First-principles data

crystal & symmetry & case & method & remark & result \\
\hline
Sc2RuZn3 & R-3m, No. 166 & (10-11) face & DFT-r2SCAN & on the second side of (10−11), nearest to Sc and Zn & r2SCAN N2* dissociation barrier 1.27 eV \\
MnIr7 & Fm-3m & (111) surface & DFT-r2SCAN & on the MnIr3 side of (111), next to Ir and Mn & r2SCAN N2* dissociation barrier 2.45 eV; r2SCAN activation energy for N2 dissociation from the gas phase 1.82 eV; N2 dissociated-state energy with the fragments next to each other (r2SCAN meta-GGA) -0.52 eV; energy of the N2 dissociation transition state with the r2SCAN functional 1.823 eV \\